Computed values

When monoclinic HfO₂ of space group P21/c doped with Al (3.12% of cation sites) and Y (3.12% of cation sites), compensated by vacancies on 1.56% of O sites (stress-free, Hf₃₀AlYO₆₃ SQS supercell, one configuration) is calculated with DFT-HSE06 (remark: not checked against measurements), the pseudocubic short-axis length is 5.137 Å, the length of the middle pseudocubic axis is 5.172 Å and the longest edge of the pseudocubic cell is 5.289 Å.